DFT results

Task: estimate the r²SCAN+rVV10 with HSE06 band edges result for Pnma CaSnO3(100) on Fd-3m La2Zr2O7(110).
Answer: band offset VBM(CaSnO3) − VBM(La2Zr2O7) -0.70 eV and band offset CBM(CaSnO3) − CBM(La2Zr2O7) -2.04 eV

Experiment gives the interface of Si with HfO2 a valence band offset of 3.1 eV (Si's edge is the higher, film, XPS) and a conduction band offset of 1.5 eV (HfO2's edge is the higher, film, XPS).
Q: What does r²SCAN+rVV10 with HSE06 band edges give for Fd-3m Si(100) on Fm-3m HfO2(110)?
A: The band offset VBM(Si) − VBM(HfO2) is 3.46 eV and the band offset CBM(Si) − CBM(HfO2) is -0.86 eV.

Q: What does r²SCAN+rVV10 with HSE06 band edges give for tetragonal ZrO2(001) with a tetragonal SnO2(100) overlayer?
A: The band offset VBM(SnO2) − VBM(ZrO2) is 0.25 eV and the band offset CBM(SnO2) − CBM(ZrO2) is -2.59 eV.

Q: What does r²SCAN+rVV10 with HSE06 band edges give for cubic GaN(111)B with a cubic BP(111)A overlayer, lattice match 4 (remark: not checked against measurements)?
A: The band offset VBM(BP) − VBM(GaN) is 1.96 eV and the band offset CBM(BP) − CBM(GaN) is 0.90 eV.

Q: What does r²SCAN+rVV10 with HSE06 band edges give for cubic CaTe(100) with a cubic CaS(100) overlayer?
A: The band offset VBM(CaS) − VBM(CaTe) is -0.99 eV and the band offset CBM(CaS) − CBM(CaTe) is 0.38 eV.

Task: estimate the r²SCAN+rVV10 with HSE06 band edges result for orthorhombic PdF4(110) with a rhombohedral YOF(0001) overlayer.
Answer: band offset VBM(YOF) − VBM(PdF4) 1.34 eV and band offset CBM(YOF) − CBM(PdF4) 5.04 eV

Q: What does r²SCAN+rVV10 with HSE06 band edges give for cubic LaAlO3(110) with a rhombohedral TiNb3O6(10-11) overlayer?
A: The band offset VBM(TiNb3O6) − VBM(LaAlO3) is 2.65 eV and the band offset CBM(TiNb3O6) − CBM(LaAlO3) is -0.87 eV.

Q: What does r²SCAN+rVV10 with HSE06 band edges give for P-3m1 AgScSe2(10-10) on Pnma SrIn2O4(100)?
A: The band offset VBM(AgScSe2) − VBM(SrIn2O4) is 2.29 eV and the band offset CBM(AgScSe2) − CBM(SrIn2O4) is 0.15 eV.

Q: What does r²SCAN+rVV10 with dielectric-dependent hybrid r²SCAN band edges give for tetragonal CdSnP2(100) with a tetragonal ZnSnAs2(100) overlayer, lattice match 2 (remark: not checked against measurements)?
A: The band offset VBM(ZnSnAs2) − VBM(CdSnP2) is 0.47 eV and the band offset CBM(ZnSnAs2) − CBM(CdSnP2) is -0.20 eV.

Q: What does r²SCAN+rVV10 give for cubic AlP(100) with a cubic CuBr(100) overlayer, lattice match 2 (remark: this method missed its lab check)?
A: The band offset VBM(CuBr) − VBM(AlP) is 1.19 eV and the band offset CBM(CuBr) − CBM(AlP) is 0.18 eV.

Q: What does r²SCAN+rVV10 with HSE06 band edges give for tetragonal BaCu2O2(001) with a cubic SrZrO3(100) overlayer?
A: The band offset VBM(SrZrO3) − VBM(BaCu2O2) is -1.02 eV and the band offset CBM(SrZrO3) − CBM(BaCu2O2) is 1.24 eV.

Q: What does HSE06 give for tetragonal CdZnTe2(100) [zincblende (110)] with a cubic CdTe(110) overlayer, lattice match 3 (remark: this method missed its lab check)?
A: The band offset VBM(CdTe) − VBM(CdZnTe2) is -0.16 eV and the band offset CBM(CdTe) − CBM(CdZnTe2) is -0.39 eV.

Q: What does HSE06 give for tetragonal Si3Ge(110) [diamond structure (100)] with a tetragonal ZnGeAs2(100) overlayer, lattice match 3 (remark: not checked against measurements)?
A: The band offset VBM(ZnGeAs2) − VBM(Si3Ge) is 0.30 eV and the band offset CBM(ZnGeAs2) − CBM(Si3Ge) is 0.51 eV.

Task: estimate the r²SCAN+rVV10 with HSE06 band edges result for R-3m LaSb5O12(10-11) on P-3m1 SrZn2P2(0001).
Answer: band offset VBM(LaSb5O12) − VBM(SrZn2P2) -2.80 eV and band offset CBM(LaSb5O12) − CBM(SrZn2P2) 0.46 eV

Q: What does r²SCAN+rVV10 with dielectric-dependent hybrid r²SCAN band edges give for tetragonal AlGaAs2(112) [zincblende (110)] with a tetragonal ZnGeAs2(110) overlayer, lattice match 2 (remark: not checked against measurements)?
A: The band offset VBM(ZnGeAs2) − VBM(AlGaAs2) is 0.43 eV and the band offset CBM(ZnGeAs2) − CBM(AlGaAs2) is -0.44 eV.

Q: What does r²SCAN+rVV10 with HSE06 band edges give for trigonal GaPO4(0001) with a cubic SiC2N4(111) overlayer?
A: The band offset VBM(SiC2N4) − VBM(GaPO4) is 1.88 eV and the band offset CBM(SiC2N4) − CBM(GaPO4) is 0.73 eV.